DFT results

1. K2NaCrH6 in Fm-3m, (110) surface, 8.5 Å film: DFT-HSE06 ionization potential 5.8 eV
2. ordered In₀.₃₇₅Ga₀.₁₂₅Al₀.₅N in P3m1, no. 156, neutral aluminum vacancy defect (Vac_Al) (site 2 of 4), 48 atoms/cell: B3LYP (remark: doubtful: the k-mesh, or the interpolation on it, may be too coarse) computed widest gap near the Fermi level 0.479 eV, net spin moment of the cell 1 μB, largest spin moment on one atom 0.537 μB
3. La₂Pt₃Sn in P6₃/mmc, no. 194, neutral antisite platinum on the tin sublattice (Pt_Sn), 36 atoms/cell: DFT-PBEsol density of states within about 0.4 eV of the Fermi level 0.727 states/eV per atom
4. ordered Mo₀.₅W₁.₅Sb₃ in Cm, no. 8: SOGGA formation energy 0.1 eV per atom